| compound | symmetry | case | method | remark | result | measured |
|---|---|---|---|---|---|---|
| Ga4GeAs2Se | #121 | - | PBEsol0 | - | theoretical minimum direct energy gap 1.970 eV | - |
| YRhAgZn | #216 | - | HSE06 | - | formation energy -0.5 eV/atom | - |
| V2Mn | I4/mmm | -1.5% biaxial strain in the (110) plane, other dimensions held | r²SCAN | - | density of electronic states g(E) within roughly 0.2 eV on either side of the Fermi level 0.451 states/eV per atom; average Fermi velocity 5.358 10⁵ m/s; E_strain 9.174 meV per atom; ⟨σ∥⟩ (tension positive) -8.480 GPa | - |
| antifluorite Mg2C | - | biaxially strained by +3% in the (001) plane | DD-r2SCANH | - | theoretical Eg 1.5 eV | - |
| Ba3Se2Te | #164 | - | PBEsol+D3 | - | hole conductivity effective mass (directional harmonic mean) 0.443 m_e | - |
| MoPdGeSi | #31 | - | optB86b-vdW | - | density of electronic states g(E) within roughly 0.2 eV on either side of the Fermi level 0.727 states/eV per atom | - |
| ZnIn4P4S | #160 | - | LDA | - | hole conductivity effective mass (directional harmonic mean) 0.123 m_e | - |
| InAl4P4As | #160 | uniaxial [1-100] strain of +2%, laterally clamped | DD-RSH-CAM+SOC | - | theoretical minimum direct energy gap 2.668 eV | - |
| KLaSn2O6 | #12 | in the unit cell of KLaTi2O6 | r²SCAN | - | mean distance to the closest neighbouring atom 2.029 Å; average distance from the Sn site to its 5 nearest neighbors 1.994 Å | - |
| Ag2Cu2InSn | #107 | - | r²SCAN | - | lowest ω_opt(Γ) (< 0 if imaginary) 63.74 cm-1 | - |
| Sb4S5Te | #12 | - | r²SCAN | - | density of electronic states g(E) within roughly 0.2 eV on either side of the Fermi level 0.044 states/eV per atom | - |
| ScAgCuMg | #216 | - | r²SCAN | - | lowest ω_opt(Γ) (< 0 if imaginary) 89.20 cm-1 | - |
| Na2Rh | #225 | under 4 GPa | TASK | doubtful: the run may have ended in a false, metastable or unconverged electronic or spin state | net magnetic moment μ 0.1 Bohr magnetons per atom | - |
| Al2SeSH2 | P1 | - | HSE06+D3(BJ) | doubtful: the cell isn't fully relaxed | effective mass of electrons 0.70 m_e | - |
| tetragonal Rh2CoSb | - | - | PBEsol | without LO-TO splitting | top zone-centre optical mode 234 cm-1 | - |
| Cd4HgSeTe4 | #82 | - | PET-MAD-S 1.6 (machine-learned potential) | - | elastic stiffness coefficient c44 18.78 GPa; Poisson's ratio (Voigt–Reuss–Hill average) 0.353; vL (polycrystal) 3.065 km s⁻¹; transverse wave speed cT in a polycrystalline solid 1.462 km s⁻¹; Debye characteristic temperature from elastic data 151.2 K | - |
| NiAs-type MgTe | #194 | biaxially strained by +0.5% in the (0001) plane | r²SCAN | - | out-of-plane strain ε⊥ for the (0001) orientation -0.258 % | - |
| Cd2Y | #227 | - | r²SCAN | - | density of electronic states g(E) within roughly 0.2 eV on either side of the Fermi level 0.845 states/eV per atom; intraband plasma frequency ωp (isotropic average) 4.013 eV; direction-averaged ρλ 14.40 10⁻¹⁶ Ω m² | - |
| Ba3STe2 | I4/mmm | - | r²SCAN | - | formation energy -2.2 eV/atom | - |
| Zr3SSe3Te2 | #156 | - | BEEF-vdW | - | density of electronic states g(E) within roughly 0.2 eV on either side of the Fermi level 0.260 states/eV per atom | - |
| ZrSe2 | #11 | - | AM05 | - | theoretical Eg 0.4 eV | ZrSe2 (1T, P-3m1): band gap 1.1 eV |
| Hf2ZrSe3Te3 | #157 | - | LDA | - | atomic volume 26 Å³ per atom | - |
| In3As2Sb | P63mc | - | r²SCAN | - | volumetric mass density 5.552 g/cm3; mean distance to the closest neighbouring atom 2.679 Å; cell parameter a 4.414 Å; unit-cell parameter c 21.84 Å; average distance from the In site to its 4 nearest neighbors 2.714 Å | - |
| KHBr2 | #194 | - | r2SCAN+D3(BJ) | - | formation energy -1.2 eV/atom | - |